Computed values

formula, case, theory, remark, "C 1s core ionization energy (relative to the vacuum level of the surface with no adsorbate, calibrated using one experimental peak) [eV]"
fluorinated (-111) facet of m-HfO2 (θ_F = 18.3 nm⁻²), "C atom (bonded to 3 F and C) of intact adsorbed CF3COOH, areal coverage of 0.76 per square nanometer", r2SCAN ΔSCF on r2SCAN+rVV10 geometries, "its lab check passed, but had no case like this; the surface is metastable, as it has a lower form; a bond of the surface opens", 299.05
"bare α-quartz SiO2(0001), closed by siloxane bridges", "C atom (bonded to 3 H and Al; one of 2 alike) of intact adsorbed AlMe2Cl, coverage 0.70 per nm²", PBEsol ΔSCF on r2SCAN+rVV10 geometries, "its lab check passed, but had no case like this", 288.54